Calculated properties

optB88-vdW on rev-vdW-DF2 geometries predicts that an ordered monolayer of the phosphonic acid C11H25O4P (R-PO(OH)2 → RPO3H* + H*, R = 11-hydroxyundecyl, H* on a surface anion) on clean rutile SnO2 (110) surface (areal density 4.66 nm⁻², 2-molecule supercell) (remark: not checked against measurements; sensitive to the slab's thickness; not every molecule is bonded to the surface; a proton has passed between the heads, so the equation gives their average form) has an energy change per molecule on reaction of the gas with the uncoated surface (negative if energy is released) of -4.06 eV. rev-vdW-DF2 gives an ordered monolayer of the carboxylic acid C9H18O2 (R-COOH → RCOO* + ½ H2, R = octyl) on uncoated ZrN(100) substrate (areal density 3.18 nm⁻², 1-molecule supercell) (remark: not checked against measurements) an energy change per molecule on reaction of the gas with the uncoated surface (negative if energy is released) of -3.47 eV, an area-normalised energy of reaction between the uncoated substrate and the vapour (negative when exothermic) of -11.0 eV/nm² and a work function of the surface without the monolayer of 2.73 eV. optB88-vdW on rev-vdW-DF2 geometries gives an ordered monolayer of the alkyne C14H26 (Ge-H* + R-C≡CH → Ge-CH=CHR*, R = dodecyl) on Ge(111) with a full monolayer of atomic H in atop positions (areal density 3.61 nm⁻², 1-molecule supercell) (remark: not checked against measurements) an energy change per molecule on reaction of the gas with the uncoated surface (negative if energy is released) of -3.27 eV. BEEF-vdW on rev-vdW-DF2 geometries predicts that an ordered monolayer of the alcohol C10H5F17O (R-OH → RO* + ½ H2, R = 1H,1H,2H,2H-perfluorodecyl) on adsorbate-free Ru(0001) surface (areal density 2.27 nm⁻², 1-molecule supercell) (remark: not checked against measurements) has an energy change per molecule on reaction of the gas with the uncoated surface (negative if energy is released) of -1.14 eV and a work function of the surface without the monolayer of 5.23 eV. rev-vdW-DF2 gives an ordered monolayer of the alcohol C8H18O (R-OH → RO* + ½ H2, R = octyl) on bare Ir(111) (3.93 molecules per nm², 1 per cell) (remark: not checked against measurements; a thicker slab probably binds a little more strongly) an energy change per molecule on reaction of the gas with the uncoated surface (negative if energy is released) of -0.64 eV and an area-normalised energy of reaction between the uncoated substrate and the vapour (negative when exothermic) of -2.5 eV/nm². rev-vdW-DF2 predicts that an ordered monolayer of the phosphonic acid C6H7O3P (R-PO(OH)2 → RPO3H* + ½ H2, R = phenyl) on adsorbate-free Cu(110) surface (areal density 4.46 nm⁻², 2-molecule supercell) (remark: not checked against measurements; a thicker slab binds a little more weakly; a proton has passed between the heads, so the equation gives their average form) has an energy change per molecule on reaction of the gas with the uncoated surface (negative if energy is released) of -2.14 eV and an area-normalised energy of reaction between the uncoated substrate and the vapour (negative when exothermic) of -9.6 eV/nm². optB88-vdW on rev-vdW-DF2 geometries gives an ordered monolayer of the thiol C11H25NS (R-SH → RS* + ½ H2, R = 11-aminoundecyl) on adsorbate-free W(110) surface (areal density 3.54 nm⁻², 1-molecule supercell) (remark: not checked against measurements) an energy change per molecule on reaction of the gas with the uncoated surface (negative if energy is released) of -3.67 eV. optB88-vdW on rev-vdW-DF2 geometries predicts that an ordered monolayer of the phosphonic acid C11H23O3P (R-PO(OH)2 → RPO3H* + ½ H2, R = undec-10-enyl) on adsorbate-free Ta(110) surface (areal density 3.72 nm⁻², 2-molecule supercell) (remark: not checked against measurements) has an energy change per molecule on reaction of the gas with the uncoated surface (negative if energy is released) of -4.38 eV. r²SCAN+rVV10 on rev-vdW-DF2 geometries gives an ordered monolayer of the thiol C7H8S (R-SH → RS* + ½ H2, R = benzyl) on adsorbate-free Ag(111) surface (areal density 4.63 nm⁻², 2-molecule supercell) (remark: not checked against measurements; without the metal adatoms that real thiolates bind) an energy change per molecule on reaction of the gas with the uncoated surface (negative if energy is released) of -1.33 eV. r²SCAN+rVV10 on rev-vdW-DF2 geometries predicts that an ordered monolayer of the phosphonic acid C4H11O3P (R-PO(OH)2 → RPO3* + H2, R = butyl) on adsorbate-free Al(111) surface (areal density 4.15 nm⁻², 2-molecule supercell) (remark: not checked against measurements; a thicker slab binds a little more weakly) has an energy change per molecule on reaction of the gas with the uncoated surface (negative if energy is released) of -3.58 eV. r²SCAN+rVV10 on rev-vdW-DF2 geometries predicts that an ordered monolayer of the alcohol C4H10O (R-OH → RO* + H*, R = butyl, H* on a surface anion) on bare GaN(10-10) (2.43 molecules per nm², 2 per cell) (remark: not checked against measurements) has an energy change per molecule on reaction of the gas with the uncoated surface (negative if energy is released) of -2.88 eV. r²SCAN+rVV10 on rev-vdW-DF2 geometries gives an ordered monolayer of the thiol C6H5F9S (R-SH → RS* + H*, R = 1H,1H,2H,2H-perfluorohexyl, H* on a surface anion) on HfO2(001) (monoclinic, clean surface) (areal density 1.9 nm⁻², 1-molecule supercell) (remark: not checked against measurements; the surface may rebuild to a lower form; includes a rearrangement of the surface) an energy change per molecule on reaction of the gas with the uncoated surface (negative if energy is released) of -2.69 eV.